According to vdW-DF-cx, In₇Sb₂ [#162] (remark: doubtful) has an electronic DOS in a window of about ±0.2 eV centered on the Fermi energy of 0.477 states/eV per atom.

At the r²SCAN+SOC level, HfNb₂TaN₄ [#156] shows a theoretical band-gap energy of 0.00 eV.

At the PBEsol level, BaHfP2O8 [C2/m] (-0.75% uniaxial strain along [001]) shows a min. optical phonon freq. at Γ (imag. as negative) of 29.74 cm^-1, an average high-frequency dielectric constant of 3.043 and a directionally averaged long-wavelength refractive index of 1.744.

According to r2SCAN, ordered Ga₀.₇₅Al₀.₂₅N [#215] (+0.8% [001] uniaxial strain) has a D_calc of 5.414 g/cm3, a mean nearest-neighbor separation of 1.916 Å, a shortest N nearest-neighbour distance of 1.893 Å, a distance from nitrogen to the furthest atom in its first coordination sphere of 1.953 Å and a strain averaged over the two transverse directions of -0.280 %.